Calculated properties

crystal & method & distance to the nearest Ta atom (at the easiest hop's saddle) [Å] & height above the clean surface's outermost atom (at the easiest hop's saddle) [Å] & Bader charge (at the easiest hop's saddle) [e] & magnitude of its Hirshfeld spin moment (at the easiest hop's saddle) [μB] \\
\hline
Ti adatom on Ta(100) & r²SCAN+rVV10 & 2.51 & 1.28 & 0.48 & 0.74 \\